DFT results

a-Si₃N₄ with 4.3 NH₂/nm² and 4.3 NH/nm², reaction [C6H5O]* + MoO2Cl2 → Cl* + [C6H5O]MoO2Cl at a full inhibitor layer of phenol (bound by phenol → C6H5O* + H*; 1.7 per nm²), less one molecule per cell,, 1.16 nm² of surface per supercell | r2SCAN+rVV10 (remark: not checked against measurements; its edge-sharing tetrahedra may be unusually reactive; one patch of a glass that a learned potential made; the slab has a lower form) | apparent activation energy relative to the separated reactants: 0.66 eV | activation energy from the adsorbed state: 2.11 eV | reaction energy to the adsorbed products, relative to the separated reactants: -0.54 eV | E(separated products) − E(separated reactants): 0.36 eV
a free-standing (110) film of 5 cation layers cut from cubic (Fm-3m) HfO2, bare, held to its symmetry | r2SCAN on r2SCAN+rVV10 geometries (remark: not checked against measurements; keeps its phase only while its symmetry is held) | specific surface energy (mean of both faces): 1.73 J m⁻² | energy above the bulk monoclinic (P21/c) polymorph: 1009.8 meV per cation | abs. face-to-face vacuum-level offset: 0.00 eV
diamond cubic Si (Fd3̄m, No. 227), Mn_Si defect, total magnetic moment 3 μB for q = 0 and 4 μB for q = -1 | r²SCAN (remark: may be a broken-symmetry spin state; the carrier changes its orbital on the way; such barriers missed their lab check, and real ones can be far lower) | electron capture barrier from Marcus theory (initial charge state 0): 0.12 eV
N on O's site in amorphous InGaZnO4 of low density (4.75 g/cm³), at an O site originally bonded to Zn at 2.06 Å, In at 2.07 Å, In at 2.09 Å | HISS (remark: a learned potential made the glass; not checked against measurements, and a related check on crystals missed; one site in one model) | ΔE for filling V_O with ½N₂ (q = 0 → -1, E_F = E_CBM, negative if favorable): 0.86 eV | ΔE for filling V_O with ½N₂ (q = +2 → -1, E_F = E_CBM, negative if favorable): -0.88 eV